Simulation summary

[r²SCAN] Ta3MnRu4 (Pmmm): resistivity × MFP, worst axis = 71.3 ×10⁻¹⁶ Ω m², current spin polarization = 8 %
[r²SCAN] La2Pd2Si (Immm): Si 3p orbital occupancy per atom = 3.0, band center ε_3p − E_F of occupied Si states = -2.44 eV